Calculated properties

| Compound | System | Method | Remark | Result |
|---|---|---|---|---|
| tetragonal (P42/nmc) HfO2 with Ce on 37.5% of the cation sites | stress-free, one quasi-random Hf20Ce12O64 cell | r2SCAN meta-GGA | the same calculation in r2SCAN+rVV10 missed its lab check; the tetragonal cell is distorted, and is tetragonal only on average | mean static relative permittivity at constant strain 31.2; minimum principal static dielectric constant (clamped, constant strain) 25.7; median principal value of the static relative permittivity tensor, constant strain 32.9; largest principal static ε_r at constant strain 35.1 |
| polar orthorhombic (space group No. 29) Hf₀.₅Zr₀.₅O₂ with Sn on 6.25% of cation sites and uncompensated V_O on 3.12% of the O sublattice | stress-free, one quasi-random Hf15Zr15Sn2O62 cell | r2SCAN meta-GGA | not checked against measurements | mean static relative permittivity at constant strain 24.6; mean optical dielectric constant 5.04; low-frequency dielectric constant along [100], the long axis, at constant strain 21.7; static relative permittivity ε_r along the b axis at constant strain 26.0; polar-axis (c) static dielectric constant, strain-clamped 26.0 |
| SrTiO₃ (perovskite, 4 f.u. cell, 1 La in place of Sr, 1 Al in place of Ti) | lowest arrangement found, (001) film clamped to the lattice of SrRuO3, space group P1, pseudocubic axes a ≤ b, single domain at 0 K and fixed strain | r2SCAN+rVV10 with PBEsol's Born charges and ε∞ | this method missed its lab check; for one orientation of the dopants; the cell is polar, so this may be a frozen ferroelectric's response; omits the quantum motion that keeps real SrTiO3 non-polar | avg. static dielectric constant κ 185; static dielectric constant ε_s normal to the film plane 56.5; static dielectric constant along a 211; ε_b(0) 289; zero-frequency relative permittivity for E ∥ c 56.5 |
| monoclinic (P21/c) HfO2 with Si on 6.25% of the cation sites | clamped to the polar phase's (001) plane at -1% biaxial strain, in its own lowest orientation, one quasi-random Hf30Si2O64 cell | r2SCAN meta-GGA | not checked against measurements; the monoclinic phase is strongly distorted | mean static relative permittivity at constant strain 18.3; strain-clamped static relative permittivity normal to the film, longest cell axis out of plane and unique twofold axis in plane 16.4; mean optical dielectric constant 4.46; minimum principal static dielectric constant (clamped, constant strain) 15.5; median principal value of the static relative permittivity tensor, constant strain 17.2; largest principal static ε_r at constant strain 22.1 |
| tetragonal Hf₀.₅Zr₀.₅O₂ (P42/nmc) | clamped to the polar phase's (101) plane at -2% biaxial strain, in its own lowest orientation, one quasi-random Hf16Zr16O64 cell | r2SCAN+rVV10 | this method missed its lab check | mean static relative permittivity at constant strain 42.5; out-of-plane static permittivity at fixed strain, fourfold axis about 45° from the film normal 43.7; minimum principal static dielectric constant (clamped, constant strain) 17.2; median principal value of the static relative permittivity tensor, constant strain 47.9; largest principal static ε_r at constant strain 62.4 |
| monoclinic (P21/c) HfO2 with B on 6.25% of the cation sites and compensating vacancies on 1.56% of the O sites | stress-free, one quasi-random Hf30B2O63 cell | r2SCAN+rVV10 | - | mean static relative permittivity at constant strain 16.2; minimum principal static dielectric constant (clamped, constant strain) 14.1; median principal value of the static relative permittivity tensor, constant strain 16.6; largest principal static ε_r at constant strain 17.8 |
| polar orthorhombic (Pca21) HfO₂ with Sc on 3.12% of the cation sites and Ta on 3.12% of the cation sites | stress-free, one quasi-random Hf30ScTaO64 cell | HSE06 hybrid DFT | - | mean static relative permittivity at constant strain 21.1; low-frequency dielectric constant along [100], the long axis, at constant strain 18.6; static relative permittivity ε_r along the b axis at constant strain 22.9; polar-axis (c) static dielectric constant, strain-clamped 21.8 |
| P21/c ZrO₂ with 12.5% of the cations replaced by Ce | clamped to the polar phase's (001) plane at -2% biaxial strain, in its own lowest orientation, one quasi-random Zr28Ce4O64 cell | r2SCAN meta-GGA | not checked against measurements; the monoclinic phase is strongly distorted | mean static relative permittivity at constant strain 22.2; strain-clamped static relative permittivity normal to the film, longest cell axis out of plane and unique twofold axis in plane 19.7; mean optical dielectric constant 5.08; minimum principal static dielectric constant (clamped, constant strain) 19.4; median principal value of the static relative permittivity tensor, constant strain 21.1; largest principal static ε_r at constant strain 26.1 |
| monoclinic Hf₀.₅Zr₀.₅O₂, space group P21/c, doped with strontium (6.25% of cation sites) and containing 3.12% compensating oxygen vacancies | clamped to the polar phase's (001) plane at 0% biaxial strain, in its own lowest orientation, one quasi-random Hf15Zr15Sr2O62 cell | r2SCAN+rVV10 | not checked against measurements | mean static relative permittivity at constant strain 18.6; strain-clamped static relative permittivity normal to the film, longest cell axis out of plane and unique twofold axis in plane 16.0; mean optical dielectric constant 4.65; minimum principal static dielectric constant (clamped, constant strain) 15.5; median principal value of the static relative permittivity tensor, constant strain 20.0; largest principal static ε_r at constant strain 20.1 |
| monoclinic (P21/c) HfO2 with Sc on 6.25% of the cation sites and F on 3.12% of the anion sites | stress-free, one quasi-random Hf30Sc2O62F2 cell | r2SCAN+rVV10 | - | mean static relative permittivity at constant strain 16.9; minimum principal static dielectric constant (clamped, constant strain) 14.1; median principal value of the static relative permittivity tensor, constant strain 17.7; largest principal static ε_r at constant strain 19.0 |
| SrTiO₃/CaZrO₃ superlattice (perovskite structure, (001) orientation) | 1 and 1 cation planes in turn, stress-free, space group Pc, pseudocubic axes a ≤ b, single domain at 0 K and fixed strain | DFT (PBEsol) | the same calculation in r2SCAN+rVV10 missed its lab check; a very soft mode makes the permittivity uncertain normal to the layers; the cell is polar, so this may be a frozen ferroelectric's response; omits the quantum motion that keeps real SrTiO3 non-polar | avg. static dielectric constant κ 61.8; out-of-plane ε_s 83.5; static dielectric constant along a 50.8; ε_b(0) 50.8; zero-frequency relative permittivity for E ∥ c 83.7 |
| polar o-Hf₀.₅Zr₀.₅O₂ with 18.8% of the cations replaced by Nd and 4.69% of the O sites left vacant as compensation | stress-free, one quasi-random Hf13Zr13Nd6O61 cell | r2SCAN+rVV10 | the polar phase is strongly distorted | mean static relative permittivity at constant strain 26.3; low-frequency dielectric constant along [100], the long axis, at constant strain 23.1; static relative permittivity ε_r along the b axis at constant strain 26.6; polar-axis (c) static dielectric constant, strain-clamped 29.3 |
| ferroelectric orthorhombic (Pca2_1) ZrO₂ with 1.56% uncompensated oxygen vacancies (per O site) | stress-free, Zr32O63 cell | DFT (PBEsol) | not checked against measurements | mean static relative permittivity at constant strain 26.3; mean optical dielectric constant 5.79; low-frequency dielectric constant along [100], the long axis, at constant strain 22.8; static relative permittivity ε_r along the b axis at constant strain 28.7; polar-axis (c) static dielectric constant, strain-clamped 27.4 |
| monoclinic (P21/c) HfO2 with Yb on 6.25% of the cation sites and compensating vacancies on 1.56% of the O sites | stress-free, one quasi-random Hf30Yb2O63 cell | DFT (PBEsol) | - | mean static relative permittivity at constant strain 17.9; minimum principal static dielectric constant (clamped, constant strain) 14.9; median principal value of the static relative permittivity tensor, constant strain 18.6; largest principal static ε_r at constant strain 20.3 |
| ZrO₂ in the tetragonal P42/nmc phase with 9.38% yttrium and 9.38% vanadium substitution on the cation sublattice | stress-free, one quasi-random Zr26Y3V3O64 cell | DFT-LDA | the same calculation in r2SCAN+rVV10 missed its lab check | mean static relative permittivity at constant strain 35.0; minimum principal static dielectric constant (clamped, constant strain) 25.6; median principal value of the static relative permittivity tensor, constant strain 35.6; largest principal static ε_r at constant strain 43.8 |
| perovskite BaZrO3 with 1 Ca for Ba in 8 formula units | stress-free, space group Pm, pseudocubic axes a ≤ b ≤ c, single domain at 0 K and fixed strain | DFT (PBEsol) | the same calculation in r2SCAN+rVV10 missed its lab check; the cell is polar, so this may be a frozen ferroelectric's response | avg. static dielectric constant κ 50.0; static dielectric constant along a 52.6; ε_b(0) 52.5; zero-frequency relative permittivity for E ∥ c 45.1 |
| Ruddlesden-Popper Sr3Ti2O7 with 1 Ba for Sr in 2 formula units | stress-free, space group Cmmm, the ideal Ruddlesden-Popper cell's axes a ≤ b, single domain at 0 K and fixed strain | r2SCAN+rVV10 with PBEsol's Born charges and ε∞ | this method missed its lab check | avg. static dielectric constant κ 135; static dielectric constant along a 188; ε_b(0) 188; zero-frequency relative permittivity for E ∥ c 28.9 |
| superlattice of alternating (100) layers of anatase TiO₂ and SnO₂ | 1 and 1 cation planes in turn, stress-free, space group Pmma, the ideal anatase cell's axes, single domain at 0 K and fixed strain | r2SCAN+rVV10 with PBEsol's Born charges and ε∞ | this method missed its lab check | avg. static dielectric constant κ 50.7; out-of-plane ε_s 64.8; static dielectric constant along a 64.8; ε_b(0) 73.8; zero-frequency relative permittivity for E ∥ c 13.6 |
| cerium-doped Hf₀.₅Zr₀.₅O₂ in the polar Pca2_1 phase, Ce on 6.25% of cation sites | (111) film at +3% biaxial strain, one quasi-random Hf15Zr15Ce2O64 cell | DFT (PBEsol) | not checked against measurements | mean static relative permittivity at constant strain 31.3; static dielectric constant normal to the film at fixed strain 29.6; mean optical dielectric constant 5.47; low-frequency dielectric constant along [100], the long axis, at constant strain 24.2; static relative permittivity ε_r along the b axis at constant strain 34.1; polar-axis (c) static dielectric constant, strain-clamped 35.8 |
| ZrO₂, polar orthorhombic phase (Pca21) | (011) film at +3% biaxial strain | DFT (PBEsol) | not checked against measurements | mean static relative permittivity at constant strain 30.6; static dielectric constant normal to the film at fixed strain 31.6; mean optical dielectric constant 5.49; low-frequency dielectric constant along [100], the long axis, at constant strain 24.4; static relative permittivity ε_r along the b axis at constant strain 33.2; polar-axis (c) static dielectric constant, strain-clamped 34.2 |
| P21/c monoclinic phase of ZrO₂ with Sr dopants on 6.25% of cation sites and Mo co-dopants on 6.25% | stress-free, one quasi-random Zr28Sr2Mo2O64 cell | r2SCAN meta-GGA | - | mean static relative permittivity at constant strain 23.5; minimum principal static dielectric constant (clamped, constant strain) 18.5; median principal value of the static relative permittivity tensor, constant strain 24.5; largest principal static ε_r at constant strain 27.4 |
| polar orthorhombic (space group No. 29) ZrO₂ co-substituted with Al (3.12% of cation sites) and Ga (3.12% of cation sites) plus compensating O-site vacancies (1.56% of O sites) | stress-free, one quasi-random Zr30AlGaO63 cell | DFT-LDA | - | mean static relative permittivity at constant strain 28.8; low-frequency dielectric constant along [100], the long axis, at constant strain 21.8; static relative permittivity ε_r along the b axis at constant strain 27.6; polar-axis (c) static dielectric constant, strain-clamped 37.0 |
| polar orthorhombic (Pca21) ZrO2 with Al on 18.8% of the cation sites and compensating vacancies on 4.69% of the O sites | stress-free, one quasi-random Zr26Al6O61 cell | HSE06 hybrid DFT | the polar phase is strongly distorted | mean static relative permittivity at constant strain 26.1; low-frequency dielectric constant along [100], the long axis, at constant strain 19.6; static relative permittivity ε_r along the b axis at constant strain 27.0; polar-axis (c) static dielectric constant, strain-clamped 31.8 |
| Hf₀.₅Zr₀.₅O₂ in the tetragonal P42/nmc phase with 3.12% indium and 3.12% tantalum substitution on the cation sublattice | stress-free, one quasi-random Hf15Zr15InTaO64 cell | r2SCAN meta-GGA | the same calculation in r2SCAN+rVV10 missed its lab check; the cell is held, and may deform if free | mean static relative permittivity at constant strain 90.1; minimum principal static dielectric constant (clamped, constant strain) 17.7; median principal value of the static relative permittivity tensor, constant strain 95.4; largest principal static ε_r at constant strain 157.2 |
| perovskite-structured BaSnO₃ | (111) film at 0% biaxial strain, space group R-3c, pseudocubic axes a ≤ b ≤ c, single domain at 0 K and fixed strain | DFT-LDA | not checked against measurements; its symmetry isn't settled | avg. static dielectric constant κ 20.4; static dielectric constant ε_s normal to the film plane 20.8; static dielectric constant along a 20.3; ε_b(0) 20.4; zero-frequency relative permittivity for E ∥ c 20.4 |
| monoclinic HfO₂, space group P21/c, doped with magnesium (3.12% of cation sites) and containing 1.56% compensating oxygen vacancies | clamped to the polar phase's (001) plane at 0% biaxial strain, in its own lowest orientation, one quasi-random Hf31MgO63 cell | DFT-LDA | not checked against measurements | mean static relative permittivity at constant strain 17.1; strain-clamped static relative permittivity normal to the film, longest cell axis out of plane and unique twofold axis in plane 14.4; mean optical dielectric constant 4.93; minimum principal static dielectric constant (clamped, constant strain) 14.1; median principal value of the static relative permittivity tensor, constant strain 18.2; largest principal static ε_r at constant strain 19.0 |
| anatase TiO₂ co-doped with 2 Ga and 1 Mo on Ti sites per 8 formula units | lowest arrangement found, stress-free, space group Cm, the ideal anatase cell's axes a ≤ b, single domain at 0 K and fixed strain | DFT (PBEsol) | the same calculation in r2SCAN+rVV10 missed its lab check | avg. static dielectric constant κ 37.5; static dielectric constant along a 43.5; ε_b(0) 46.1; zero-frequency relative permittivity for E ∥ c 22.8 |
| anatase TiO₂ co-doped with 1 Be on Ti and 2 F on O sites per 16 formula units | lowest arrangement found, stress-free, space group P1, the ideal anatase cell's axes a ≤ b, single domain at 0 K and fixed strain | DFT-LDA | the same calculation in r2SCAN+rVV10 missed its lab check; the cell is polar, so this may be a frozen ferroelectric's response | avg. static dielectric constant κ 40.0; static dielectric constant along a 45.6; ε_b(0) 49.4; zero-frequency relative permittivity for E ∥ c 24.8 |
| HfO₂, polar orthorhombic phase (Pca21) | (001) film at +2% biaxial strain | DFT (PBEsol) | not checked against measurements | mean static relative permittivity at constant strain 24.8; static dielectric constant normal to the film at fixed strain 24.2; mean optical dielectric constant 5.13; low-frequency dielectric constant along [100], the long axis, at constant strain 21.4; static relative permittivity ε_r along the b axis at constant strain 28.8; polar-axis (c) static dielectric constant, strain-clamped 24.2 |
| polar o-HfO₂ with 6.25% of the cations replaced by Al and 1.56% of the O sites left vacant as compensation | (111) film at +2% biaxial strain, one quasi-random Hf30Al2O63 cell | r2SCAN+rVV10 | not checked against measurements | mean static relative permittivity at constant strain 23.3; static dielectric constant normal to the film at fixed strain 24.2; mean optical dielectric constant 4.61; low-frequency dielectric constant along [100], the long axis, at constant strain 19.6; static relative permittivity ε_r along the b axis at constant strain 24.5; polar-axis (c) static dielectric constant, strain-clamped 25.8 |
| perovskite-structured SrSnO₃ | (001) film at -2% biaxial strain, space group P21/m, pseudocubic axes a ≤ b, single domain at 0 K and fixed strain | DFT (PBEsol) | not checked against measurements | avg. static dielectric constant κ 16.2; static dielectric constant ε_s normal to the film plane 18.2; static dielectric constant along a 14.6; ε_b(0) 15.8; zero-frequency relative permittivity for E ∥ c 18.2 |
| tetragonal HfO₂ (P42/nmc) with Zr on 25% of cation sites in a layer-by-layer filling of adjacent cation planes normal to the polar phase's c axis | stress-free, Hf24Zr8O64 cell | DFT-LDA | the same calculation in r2SCAN+rVV10 missed its lab check; functionals disagree widely | mean static relative permittivity at constant strain 51.0; minimum principal static dielectric constant (clamped, constant strain) 18.7; median principal value of the static relative permittivity tensor, constant strain 65.7; largest principal static ε_r at constant strain 68.4 |